[r2SCAN] Be (#194), in tension along [10-10], other stresses relaxed: shortest Be–Be bond length at peak stress among bonds present in the unstrained crystal = 2.24 angstrom, length of the longest original Be–Be bond at the stress maximum = 2.61 angstrom